LiIn3O2 [R-3m] | PBEsol | density of states within about 0.2 eV of the Fermi energy 0.483 states/eV per atom | elastic constant C11 59.57 GPa | elastic constant C12 50.25 GPa | elastic constant C13 47.29 GPa | elastic constant C33 74.29 GPa | elastic constant C44 1.00 GPa
YAlGa2N4 [I-4], -0.8% uniaxial strain along [001] | optB88-vdW | electron effective mass m* 0.25 m_0
Si2CGe [P-4m2] | PBEsol | average volume per atom 14.9 Å³ per atom
Cd2ZnSTe2 [Imm2], +2% biaxial strain in the (001) plane | LDA | maximum distance from Cd to its first-shell neighbors 2.743 Å | (001) out-of-plane strain -2.785 %